Q: What does r2SCAN meta-GGA give for rhombohedral LaGe3 in No. 166?
A: The number of electrons in occupied 5d states per La atom is 2.2, the lanthanum 5d band centre (filled states only, Fermi level at zero) is -3.30 eV, the number of electrons in occupied 4f states per La atom is 0.2, the lanthanum 4f band centre (filled states only, Fermi level at zero) is -1.40 eV, the number of electrons in occupied 4s states per Ge atom is 1.5 and the germanium 4s band centre (filled states only, Fermi level at zero) is -8.09 eV.

Task: estimate the r2SCAN+rVV10 result for Ba2GaGeP in P21/m.
Answer: number of electrons in occupied 5p states per Ba atom 6.0, VBM-referenced center of mass of the occupied Ba 5p partial DOS -13.52 eV, number of electrons in occupied 4s states per Ga atom 1.2, VBM-referenced center of mass of the occupied Ga 4s partial DOS -6.78 eV, number of electrons in occupied 4p states per Ga atom 2.2 and number of electrons in occupied 4s states per Ge atom 1.5

Task: estimate the r2SCAN meta-GGA result for monoclinic Zr4W2Ga3C3 in No. 15.
Answer: number of electrons in occupied 4d states per Zr atom 3.0, zirconium 4d band centre (filled states only, Fermi level at zero) -3.16 eV, number of electrons in occupied 5d states per W atom 4.8, tungsten 5d band centre (filled states only, Fermi level at zero) -3.50 eV, number of electrons in occupied 4s states per Ga atom 1.1 and gallium 4s band centre (filled states only, Fermi level at zero) -6.71 eV

Q: What does r2SCAN meta-GGA give for half-Heusler MnIrSb in F-43m?
A: The number of electrons in occupied 3d states per Mn atom is 5.5, the manganese 3d band centre (filled states only, Fermi level at zero) is -2.75 eV, the number of electrons in occupied 5d states per Ir atom is 8.3, the iridium 5d band centre (filled states only, Fermi level at zero) is -3.02 eV, the number of electrons in occupied 5s states per Sb atom is 1.6 and the antimony 5s band centre (filled states only, Fermi level at zero) is -10.24 eV.

Q: What does r2SCAN meta-GGA give for cubic YPd4Ag in No. 216?
A: The number of electrons in occupied 4d states per Y atom is 1.9, the yttrium 4d band centre (filled states only, Fermi level at zero) is -2.40 eV, the number of electrons in occupied 4d states per Pd atom is 9.3, the palladium 4d band centre (filled states only, Fermi level at zero) is -2.73 eV, the number of electrons in occupied 4d states per Ag atom is 9.8 and the silver 4d band centre (filled states only, Fermi level at zero) is -4.23 eV.

Task: estimate the r2SCAN meta-GGA result for tetragonal Pd8Zn in No. 139.
Answer: number of electrons in occupied 4d states per Pd atom 9.3, palladium 4d band centre (filled states only, Fermi level at zero) -2.54 eV, number of electrons in occupied 3d states per Zn atom 10 and zinc 3d band centre (filled states only, Fermi level at zero) -6.89 eV

Q: What does r2SCAN+rVV10 give for monoclinic C10H18N2S2 in No. 15?
A: The number of electrons in occupied 3p states per S atom is 4.4 and the VBM-referenced center of mass of the occupied S 3p partial DOS is -1.60 eV.

Task: estimate the r2SCAN meta-GGA result for YMnRhGe2 in I-4m2.
Answer: number of electrons in occupied 4d states per Y atom 2.1, yttrium 4d band centre (filled states only, Fermi level at zero) -2.69 eV, number of electrons in occupied 3d states per Mn atom 5.6, manganese 3d band centre (filled states only, Fermi level at zero) -3.06 eV, number of electrons in occupied 4d states per Rh atom 8.4 and rhodium 4d band centre (filled states only, Fermi level at zero) -2.87 eV

Task: estimate the r2SCAN meta-GGA result for hexagonal Ca5LaIn3 in No. 193.
Answer: number of electrons in occupied 5d states per La atom 2.2, lanthanum 5d band centre (filled states only, Fermi level at zero) -1.19 eV, number of electrons in occupied 4f states per La atom 0.1, lanthanum 4f band centre (filled states only, Fermi level at zero) -0.60 eV, number of electrons in occupied 5s states per In atom 1.5 and indium 5s band centre (filled states only, Fermi level at zero) -5.12 eV

Task: estimate the r2SCAN meta-GGA result for tetragonal Cu6MnWSe8 in No. 115.
Answer: number of electrons in occupied 3d states per Cu atom 9.7, copper 3d band centre (filled states only, Fermi level at zero) -2.89 eV, number of electrons in occupied 3d states per Mn atom 5.5, manganese 3d band centre (filled states only, Fermi level at zero) -2.91 eV, number of electrons in occupied 5d states per W atom 5.0 and tungsten 5d band centre (filled states only, Fermi level at zero) -4.34 eV

Task: estimate the r2SCAN meta-GGA result for monoclinic CuAu3GaAl in No. 11.
Answer: number of electrons in occupied 3d states per Cu atom 9.7, copper 3d band centre (filled states only, Fermi level at zero) -3.38 eV, number of electrons in occupied 5d states per Au atom 9.6, gold 5d band centre (filled states only, Fermi level at zero) -5.32 eV, number of electrons in occupied 4s states per Ga atom 1.4 and gallium 4s band centre (filled states only, Fermi level at zero) -6.80 eV

Q: What does r2SCAN+rVV10 give for triclinic C14H12ClIN2O3 in No. 2?
A: The number of electrons in occupied 2p states per C atom is 2.7, the VBM-referenced center of mass of the occupied C 2p partial DOS is -5.09 eV, the number of electrons in occupied 1s states per H atom is 0.6, the VBM-referenced center of mass of the occupied H 1s partial DOS is -5.94 eV, the number of electrons in occupied 2p states per O atom is 4.7 and the VBM-referenced center of mass of the occupied O 2p partial DOS is -3.68 eV.